With DFT (r2SCAN), we obtain for ScMgPt [Pnma, No. 62] a field gradient Vzz (Sc) of 1.46 ×10²¹ V/m², a field gradient's asymmetry (Sc) of 0.21, a quadrupole coupling size (Sc) of 7.78 MHz, a highest NQR line (Sc) of 1.66 MHz, a field gradient Vzz (Mg) of -1.14 ×10²¹ V/m² and a field gradient's asymmetry (Mg) of 0.23.
Calculations on Pd9AgAl2 [P4/mmm, No. 123] with DFT (r2SCAN) yield a field gradient Vzz (Ag) of 1.07 ×10²¹ V/m², a field gradient's asymmetry (Ag) of 0.00, a field gradient Vzz (Al) of -0.24 ×10²¹ V/m², a field gradient's asymmetry (Al) of 0.00, a quadrupole coupling size (Al) of 0.853 MHz and a highest NQR line (Al) of 0.256 MHz.
Calculations on SrBi2Te4 [Cmcm] with r2SCAN+rVV10 yield a field gradient Vzz (Sr) of 4.69 ×10²¹ V/m², a field gradient's asymmetry (Sr) of 0.36, a quadrupole coupling size (Sr) of 34.6 MHz, a highest NQR line (Sr) of 5.70 MHz, a field gradient Vzz (Bi) of -11.7 ×10²¹ V/m² and a field gradient's asymmetry (Bi) of 0.15.
With r2SCAN+U, we obtain for MgMnO(AsO4) [P2_12_12_1, No. 19] a field gradient Vzz (Mg) of -3.42 ×10²¹ V/m², a field gradient's asymmetry (Mg) of 0.79, a quadrupole coupling size (Mg) of 16.5 MHz, a highest NQR line (Mg) of 4.51 MHz, a field gradient Vzz (Mn) of 1.36 ×10²¹ V/m² and a field gradient's asymmetry (Mn) of 0.84.
With DFT (r2SCAN), we obtain for ScAlCO [P6_3mc, No. 186] a field gradient Vzz (Sc) of 1.59 ×10²¹ V/m², a field gradient's asymmetry (Sc) of 0.00, a quadrupole coupling size (Sc) of 8.44 MHz, a highest NQR line (Sc) of 1.81 MHz, a field gradient Vzz (Al) of -0.016 ×10²¹ V/m² and a field gradient's asymmetry (Al) of 0.00.
Calculations on C6H8O4Zn [P2/c, No. 13] with r2SCAN+rVV10 yield a field gradient Vzz (Zn) of 2.56 ×10²¹ V/m², a field gradient's asymmetry (Zn) of 0.39, a quadrupole coupling size (Zn) of 7.56 MHz and a highest NQR line (Zn) of 2.21 MHz.
With DFT (r2SCAN), we obtain for La2IrSi [P2_1/m, No. 11] a field gradient Vzz (Si) of -1.25 ×10²¹ V/m² and a field gradient's asymmetry (Si) of 0.66.
Calculations on Sc2AgGa2 [P4/mbm, No. 127] with DFT (r2SCAN) yield a field gradient Vzz (Ga) of -6.78 ×10²¹ V/m², a field gradient's asymmetry (Ga) of 0.28, a quadrupole coupling size (Ga) of 28.0 MHz and a highest NQR line (Ga) of 14.2 MHz.
With DFT (r2SCAN), we obtain for LaY2In [Imm2, No. 44] a field gradient Vzz (La) of 16.0 ×10²¹ V/m², a field gradient's asymmetry (La) of 0.57, a quadrupole coupling size (La) of 79.6 MHz, a highest NQR line (La) of 16.5 MHz, a field gradient Vzz (In) of -1.49 ×10²¹ V/m² and a field gradient's asymmetry (In) of 0.77.
With DFT (r2SCAN), we obtain for Na4Yb2SiP4 [Cc, No. 9] a field gradient Vzz (Si) of -1.28 ×10²¹ V/m² and a field gradient's asymmetry (Si) of 0.80.
Calculations on MoSeBr3 [P2/c, No. 13] with r2SCAN+U+rVV10 yield a field gradient Vzz (Mo) of -3.14 ×10²¹ V/m², a field gradient's asymmetry (Mo) of 0.25, a quadrupole coupling size (Mo) of 1.67 MHz, a highest NQR line (Mo) of 0.496 MHz, a field gradient Vzz (Se) of 27.5 ×10²¹ V/m² and a field gradient's asymmetry (Se) of 0.07.
With DFT (r2SCAN), we obtain for Fe2MoAl [P4/mmm] a field gradient Vzz (Fe) of 0.80 ×10²¹ V/m², a field gradient's asymmetry (Fe) of 0.69, a field gradient Vzz (Mo) of 3.35 ×10²¹ V/m², a field gradient's asymmetry (Mo) of 0.30, a quadrupole coupling size (Mo) of 1.78 MHz and a highest NQR line (Mo) of 0.526 MHz.
Calculations on K3Ag3ZnF8 [R-3m] with DFT (r2SCAN) yield a field gradient Vzz (Zn) of 0.55 ×10²¹ V/m², a field gradient's asymmetry (Zn) of 0.00, a quadrupole coupling size (Zn) of 1.62 MHz and a highest NQR line (Zn) of 0.486 MHz.
With DFT (r2SCAN), we obtain for ScMg2Cu [I4/mmm] a field gradient Vzz (Sc) of 0.47 ×10²¹ V/m², a field gradient's asymmetry (Sc) of 0.00, a quadrupole coupling size (Sc) of 2.52 MHz, a highest NQR line (Sc) of 0.540 MHz, a field gradient Vzz (Cu) of 0.37 ×10²¹ V/m² and a field gradient's asymmetry (Cu) of 0.00.
Calculations on BaCuP [P63/mmc] with DFT (r2SCAN) yield a field gradient Vzz (Cu) of 13.0 ×10²¹ V/m², a field gradient's asymmetry (Cu) of 0.00, a quadrupole coupling size (Cu) of 69.4 MHz, a highest NQR line (Cu) of 34.7 MHz, a field gradient Vzz (P) of -2.60 ×10²¹ V/m² and a field gradient's asymmetry (P) of 0.00.
With DFT (r2SCAN), we obtain for CoNi2 [P2_1/m, No. 11] a field gradient Vzz (Co) of 1.57 ×10²¹ V/m², a field gradient's asymmetry (Co) of 0.34, a quadrupole coupling size (Co) of 15.9 MHz and a highest NQR line (Co) of 3.37 MHz.
With DFT (r2SCAN), we obtain for UFe2Ni [P4/mmm, No. 123] a field gradient Vzz (Fe) of -2.37 ×10²¹ V/m², a field gradient's asymmetry (Fe) of 0.35, a field gradient Vzz (Ni) of -5.05 ×10²¹ V/m², a field gradient's asymmetry (Ni) of 0.00, a quadrupole coupling size (Ni) of 19.8 MHz and a highest NQR line (Ni) of 9.90 MHz.
Calculations on La5In2Si [Pbam] with DFT (r2SCAN) yield a field gradient Vzz (In) of 6.10 ×10²¹ V/m², a field gradient's asymmetry (In) of 0.59, a quadrupole coupling size (In) of 114 MHz, a highest NQR line (In) of 18.4 MHz, a field gradient Vzz (Si) of 2.25 ×10²¹ V/m² and a field gradient's asymmetry (Si) of 0.52.
With r2SCAN+rVV10, we obtain for ordered KI0.5Br0.5 [R-3m, No. 166] a field gradient Vzz (K) of 0.041 ×10²¹ V/m², a field gradient's asymmetry (K) of 0.00, a quadrupole coupling size (K) of 0.060 MHz, a highest NQR line (K) of 0.030 MHz, a field gradient Vzz (I) of 3.29 ×10²¹ V/m² and a field gradient's asymmetry (I) of 0.00.
Calculations on NbMoS4 [P-6m2, No. 187] with r2SCAN+rVV10 yield a field gradient Vzz (Nb) of -7.86 ×10²¹ V/m², a field gradient's asymmetry (Nb) of 0.06, a quadrupole coupling size (Nb) of 60.8 MHz, a highest NQR line (Nb) of 10.1 MHz, a field gradient Vzz (Mo) of -8.36 ×10²¹ V/m² and a field gradient's asymmetry (Mo) of 0.00.
Calculations on SrZn3Sb3 [P6_3/m, No. 176] with r2SCAN+rVV10 yield a field gradient Vzz (Sr) of -2.73 ×10²¹ V/m², a field gradient's asymmetry (Sr) of 0.00, a quadrupole coupling size (Sr) of 20.1 MHz, a highest NQR line (Sr) of 3.36 MHz, a field gradient Vzz (Zn) of 1.95 ×10²¹ V/m² and a field gradient's asymmetry (Zn) of 0.15.
With DFT (r2SCAN), we obtain for Mg4GaSn3 [Pmm2, No. 25] a field gradient Vzz (Ga) of -1.92 ×10²¹ V/m², a field gradient's asymmetry (Ga) of 0.90, a quadrupole coupling size (Ga) of 7.96 MHz and a highest NQR line (Ga) of 4.49 MHz.
Calculations on CsRb2VCl6 [P2_1/m, No. 11] with r2SCAN+U+rVV10 yield a field gradient Vzz (Cs) of -6.85 ×10²¹ V/m², a field gradient's asymmetry (Cs) of 0.93, a quadrupole coupling size (Cs) of 0.568 MHz, a highest NQR line (Cs) of 0.110 MHz, a field gradient Vzz (V) of 7.36 ×10²¹ V/m² and a field gradient's asymmetry (V) of 0.44.
With r2SCAN+rVV10, we obtain for bixbyite-type Yb2S3 a field gradient Vzz (S) of -1.49 ×10²¹ V/m², a field gradient's asymmetry (S) of 0.32, a quadrupole coupling size (S) of 2.50 MHz and a highest NQR line (S) of 1.27 MHz.
Calculations on Ni6GeAs [P4/mmm, No. 123] with DFT (r2SCAN) yield a field gradient Vzz (Ge) of -0.03 ×10²¹ V/m², a field gradient Vzz (As) of 0.12 ×10²¹ V/m², a field gradient's asymmetry (As) of 0.00, a quadrupole coupling size (As) of 0.882 MHz and a highest NQR line (As) of 0.441 MHz.
Calculations on CsCaBr3 [I4/mcm, No. 140] with r2SCAN+rVV10 yield a field gradient Vzz (Cs) of -2.39 ×10²¹ V/m², a field gradient's asymmetry (Cs) of 0.00, a quadrupole coupling size (Cs) of 0.198 MHz, a highest NQR line (Cs) of 0.042 MHz, a field gradient Vzz (Ca) of 0.30 ×10²¹ V/m² and a field gradient's asymmetry (Ca) of 0.00.
Calculations on NaCoVSe3 [P21/m] with DFT (r2SCAN) yield a field gradient Vzz (Na) of 0.54 ×10²¹ V/m², a field gradient's asymmetry (Na) of 0.38, a quadrupole coupling size (Na) of 1.35 MHz, a highest NQR line (Na) of 0.693 MHz, a field gradient Vzz (Co) of -3.53 ×10²¹ V/m² and a field gradient's asymmetry (Co) of 0.86.
Calculations on KReF5 [C2/c] with DFT (r2SCAN) yield a field gradient Vzz (K) of -1.15 ×10²¹ V/m², a field gradient's asymmetry (K) of 0.16, a quadrupole coupling size (K) of 1.68 MHz, a highest NQR line (K) of 0.845 MHz, a field gradient Vzz (Re) of 40.0 ×10²¹ V/m² and a field gradient's asymmetry (Re) of 0.29.
Calculations on BaYCo4P4 [P4/mmm, No. 123] with DFT (r2SCAN) yield a field gradient Vzz (Co) of -1.85 ×10²¹ V/m², a field gradient's asymmetry (Co) of 0.85, a quadrupole coupling size (Co) of 18.8 MHz and a highest NQR line (Co) of 3.72 MHz.
Calculations on FeBAs2O6 [C2/c] with r2SCAN+U+rVV10 yield a field gradient Vzz (Fe) of 7.75 ×10²¹ V/m², a field gradient's asymmetry (Fe) of 0.92, a field gradient Vzz (B) of -0.44 ×10²¹ V/m², a field gradient's asymmetry (B) of 0.45, a quadrupole coupling size (B) of 0.436 MHz and a highest NQR line (B) of 0.225 MHz.
With DFT (r2SCAN), we obtain for SrFeSn3 [I4mm, No. 107] a field gradient Vzz (Sr) of 0.78 ×10²¹ V/m², a field gradient's asymmetry (Sr) of 0.00, a quadrupole coupling size (Sr) of 5.75 MHz, a highest NQR line (Sr) of 0.958 MHz, a field gradient Vzz (Fe) of -0.29 ×10²¹ V/m² and a field gradient's asymmetry (Fe) of 0.00.
With DFT (r2SCAN), we obtain for CuMn3Cr8S16 [R3m, No. 160] a field gradient Vzz (Cu) of 1.45 ×10²¹ V/m², a field gradient's asymmetry (Cu) of 0.00, a quadrupole coupling size (Cu) of 7.72 MHz and a highest NQR line (Cu) of 3.86 MHz.